Calculated properties

| Compound | System | Functional | Remark | Result |
|---|---|---|---|---|
| amorphous-phase Al2O3 | reaction Al-O + HF → Al-F + H-O of one molecule with one Al-O bond, at one 1.88 Å bond picked for a low transition state, with the attacked Al bonded to 5 O, and the leaving O to 3 Al at angles of 94° and 131° to the bond, in the product | r2SCAN+rVV10 | a learned potential made the glass; other bonds change too | Bader charge on Al at the site of attack 2.52 e; leaving O Bader charge -1.52 e; net atomic charge of the molecule's F from Bader analysis -0.90 e; partial charge (Bader) on the transferred H 0.65 e |
| amorphous-phase Al2SiO5 | reaction Al-O + H2O → Al-OH + H-O of one molecule with one Al-O bond, at one 1.92 Å bond picked for a low transition state, with the attacked Al bonded to 5 O, and the leaving O to 3 Al at angles of 124° and 127° to the bond, in the product | r2SCAN+rVV10 | a learned potential made the glass; other bonds change too | Bader charge on Al at the site of attack 2.52 e; leaving O Bader charge -1.54 e; net atomic charge of the molecule's O from Bader analysis -1.52 e; partial charge (Bader) on the transferred H 0.65 e |